r2SCAN molecular dynamics run on β-Si3N4(0001), bare and reconstructed, one impact of a neutral 5 eV H atom, normal incidence, impact parameters 1.78 Å to N (0.8 Å deep) and 0.46 Å to Si (1.9 Å deep), slab at 0 K, depth measured from the topmost host atom, positive inward (remark: one trajectory, not a mean) finished: depth of the projectile (at 12.6 fs) = 0.51 Å, depth of the projectile (at 14.8 fs) = 0.09 Å, depth of the projectile (at 16.9 fs) = -0.36 Å, depth of the projectile (at 19 fs) = -0.81 Å, depth of the projectile (at 23.3 fs) = -1.73 Å, depth of the projectile (at 25.4 fs) = -2.20 Å